First-principles data

crystal  case  theory  remark  E$_{bind}$ (> 0 if bound) relative to interstitial H 5.6 Å into amorphous HfO$_{2}$, E$_{F}$ at CBM (a-InGaZnO$_{4}$) [eV]
Si on Hf's site with added H near the interface of amorphous HfO2 on amorphous InGaZnO4  2.6 Å into the amorphous HfO2 from interface 1  hybrid DFT (HSE06)  one site in one model; its depth differs with its charge; not checked against measurements  0.55